Q: What does optB88-vdW//rev-vdW-DF2 give for the dissociation of adsorbed CO2 into adsorbed CO and O on O-precovered Ru(10-15) (8.9 O atoms per nm²) (supercell area of 1.35 nm²) (remark: the same calculation in rev-vdW-DF2 missed its lab check on clean surfaces' barriers; the layer rearranges into a higher form than its reference, and a lower one may exist; the barrier may be too high, as the path starts above the reactants' lowest state; the search may have missed a lower arrangement of the layer)?
A: The reverse activation barrier from the separately adsorbed products is 0.88 eV.

Q: What does B3LYP-D4/C-PCM with no outer waters give for [Fe(C2H8N2)2(H2O)2]²⁺ dissolved in water (octahedral, quintet, ligand bound by 4 amine N; ligand, in any protonation state: ethylenediamine)?
A: The O-H bond length of the most positive H is 0.970 Å, the zero-point energy is 726.9 kJ/mol and the coordination number of Fe is 6.

Task: estimate the B2GP-PLYP-D3(BJ)//ωB97X-D3(BJ) result for the gas-phase dissociative electron attachment e⁻ + V(NtBu)Br3 → V(NtBu)Br2 + Br⁻ (remark: not checked against measurements; the double hybrid and the other functionals disagree; spin-contaminated).
Answer: thermochemical threshold energy at 0 K 1.13 eV

Task: estimate the r²SCAN+rVV10 result for the reaction SiH3CH3(g) → SiH2CH3* + H* (dissociative adsorption; SiH2CH3 goes to the Ge atom and H to the Si atom) at the two atoms of one dimer (bare Si and bare Ge) on clean Si0.5Ge0.5(001)-(2×1) surface, pseudomorphically strained to Si (−2.0% strain) (2.36 nm² supercell) (remark: one random arrangement of the alloy).
Answer: Si-Ge distance at the transition state (a bond that the reaction forms) 2.94 Å, H-Si distance at the transition state (a bond that the reaction forms) 1.54 Å, Si-H distance at the transition state (a bond that the reaction breaks) 2.00 Å and lower bound on the transition state's imaginary frequency 187 cm-1

Q: What does DD-PBE0 on HSE06 geometries give for the Ti–N complex (Ti(Mg)–N(O)) in MgO (charge 0, spin 1/2, about C4v symmetry, nucleus: Ti with 1 N at 1.89 Å and 5 O at 2.13 to 2.20 Å, part of the defect and with the most spin) (remark: transition-metal guests' couplings missed their lab check; much of the isotropic part may be the PAW potential's error; the orbital term is left out, and may be large)?
A: The isotropic ⁴⁷Ti hyperfine coupling a is 51.0 MHz.

Task: estimate the r²SCAN result for Mn_i in amorphous Al2O3 (averaged over the lowest-energy site in each cell) (remark: not checked against measurements; a learned potential made the glass; an electronic state is unsure).
Answer: transition level above valence band (+2/0) 3.54 eV

Q: What does HSE give for Ti on Hf's site next to interstitial Li in monoclinic HfO2 (P21/c) (charge 0, spin 1/2, about C1 symmetry, nucleus: Hf with 7 O at 2.06 to 2.26 Å, 3.39 Å from the atom with the most spin)?
A: The net spin on the atom (in its Voronoi cell) is 0.002 electrons and the net d spin on the atom (in its PAW sphere) is 0.002 electrons.

Q: What does RPBE//r²SCAN+rVV10 give for a neutral Al atom on Ga's site in clean GaAs(110), strained by −3.0% in its plane (1.27 nm² cell) (remark: r2SCAN+rVV10 missed its lab check)?
A: The segregation energy from the sixth atomic layer to the top atomic layer (negative if favourable) is 0.25 eV, the segregation energy from the sixth atomic layer to the second atomic layer (negative if favourable) is -0.01 eV, the segregation energy from the sixth atomic layer to the third atomic layer (negative if favourable) is 0.01 eV and the segregation energy from the sixth atomic layer to the fourth atomic layer (negative if favourable) is 0.00 eV.

Q: What does PBEsol ΔSCF on r²SCAN+rVV10 geometries give for a C atom (bonded to 3 H and Si; one of 3 alike) of intact adsorbed SiMe3(OEt) on amorphous Al2O3 with 7.2 OH per nm² (coverage 0.90 per nm²) (remark: not checked against measurements; one small patch, and a learned potential made the glass; the surface is metastable, as it has a lower form)?
A: The core-level C 1s binding-energy shift (relative to C bonded to 3 H and Si in gaseous SiMe3(OEt)) is -0.03 eV.

Task: estimate the r²SCAN result for an O atom (bonded to 1 Ga and 2 Zn; to 1 In, 1 Ga and 2 Zn without the defect; 3.07 Å from the defect) at an O vacancy (charge +2; the missing O was bonded to 2 In and 2 Zn; nearest metals In at 1.8 Å, Zn at 2.0 Å, Zn at 2.3 Å, In at 3.0 Å and Ga at 3.3 Å) in amorphous 2:3:1 indium-gallium-zinc oxide (remark: such values missed their lab check; a learned potential made the glass).
Answer: quadrupole coupling C_Q of ¹⁷O 3.71 MHz and field-gradient asymmetry η 0.58

Task: estimate the r²SCAN result for Be replacing Ga in ZnInGaO4 (R3m, No. 160) (ordered structure, +1 charge state).
Answer: distance from Be to O (the 5th nearest O) 2.46 Å and stretching force constant between Be and O (the 5th nearest O) 0.6 eV/Å²

Q: What does r²SCAN ΔSCF on r²SCAN+rVV10 geometries give for a Hf atom (bonded to 4 Cl, and to 2 S and Zn of the surface) of intact adsorbed HfCl4 on bare zinc-blende ZnS(110) (adsorbed at an areal density of 0.82/nm²) (remark: not checked against measurements; less sure for a transition metal in a compound)?
A: The initial-state part of the Hf 4f7/2 shift (relative to Hf bonded to 4 Cl in gaseous HfCl4) is 0.07 eV.

Task: estimate the LAK on r²SCAN geometries result for an O atom (bonded to 2 In and 1 Ga; 2.93 Å from the defect) at interstitial H (charge +1; as a hydroxyl; nearest metals Ga at 2.3 Å, Ga at 2.4 Å, Ga at 2.7 Å, Ga at 2.8 Å and In at 2.9 Å) in amorphous In-Ga-O with In:Ga = 1:1 (remark: such values missed their lab check; a learned potential made the glass).
Answer: quadrupole coupling C_Q of ¹⁷O 5.44 MHz

Task: estimate the r²SCAN with semicore states result for a Ga atom (bonded to 4 O at 1.81 to 1.90 Å) (the lower in coupling of 2 such) in amorphous 3:1:1 indium-gallium-zinc oxide (undefected host, quenched structure no. 6) (remark: such values missed their lab check; a learned potential made the glass).
Answer: quadrupole coupling C_Q of ⁷¹Ga -23.6 MHz

Q: What does HSE06 ΔSCF on r²SCAN+rVV10 geometries give for a C atom (in C2H5Zn; bonded to 2 H, C and Zn) of reacted ZnEt2 (split into C2H5Zn (on N) and C2H5 (on Si)) on beta-Si3N4 (10-10) (clean surface) (adsorbed at an areal density of 0.76/nm²) (remark: not checked against measurements; other products may be lower)?
A: The core-level C 1s binding-energy shift (relative to C bonded to 2 H, C and Zn in gaseous ZnEt2) is -0.48 eV.

Q: What does r²SCAN+rVV10 give for the antipolar Pbca phase of HfO2 with 12.5% Ce substitution on the cation sublattice (in-plane lattice fixed to the polar phase's (111) plane at 0% biaxial strain, most stable orientation of this phase, one Hf28Ce4O64 special quasirandom structure) (remark: not checked against measurements)?
A: The energy relative to the polar Pca21 film is -8.2 meV per formula unit.